Calculated properties

At the DFT-r2SCAN level, the (01-11) surface of Ca10(PO4)6Te in P-3 (ending in O over Ca and O) shows an out-of-plane displacement of outer oxygen atoms (positive away from the slab centre) of 0.01 Å. According to DFT-r2SCAN, a CuScW2O8(010) slab in P-1 (terminated by a half-occupied layer of Cu over O) has an out-of-plane displacement of outer copper atoms (positive away from the slab centre) of -0.01 Å. According to DFT-r2SCAN, an ErRuSi(100) slab in Pnma (terminated by Er over Ru) has an out-of-plane displacement of outer erbium atoms (positive away from the slab centre) of -0.18 Å. At the r2SCAN+rVV10 level, a ReO2F3(10-4) slab in P2_1/c (terminated by OF (out of ReO2F2) over ReOF (out of ReO2F2) and F) shows an out-of-plane displacement of outer oxygen atoms (positive away from the slab centre) of -0.02 Å and an out-of-plane displacement of outer fluorine atoms (positive away from the slab centre) of 0.01 Å.